- bare α-Al2O3(0001), ordered monolayer of the carboxylic acid C13H10O2 (R-COOH → RCOO* + H*, R = biphenyl-4-yl, H* on a surface anion), 5.11 molecules per nm², 2 per cell: rev-vdW-DF2 mean number of bonds to the surface 1 per molecule, mean bond length from the molecule's O to the surface's Al 1.79 Å
- (111) face of bare copper, ordered monolayer of the carboxylic acid C3H6O2 (R-COOH → RCOO* + ½ H2, R = ethyl), coverage 4.55 molecules nm⁻², 1 per surface cell: rev-vdW-DF2 mean number of bonds to the surface 2 per molecule, mean bond length from the molecule's O to the surface's Cu 2.00 Å